Calculations on Ba3SrHf2Se4S4 (P1, triclinic) with HSE (remark: doubtful: it includes the strain energy of another functional's geometry) yield a mixing energy relative to Ba3SrHf2S8 and Ba3SrHf2Se8 in the C2 structure of -5.874 meV atom⁻¹.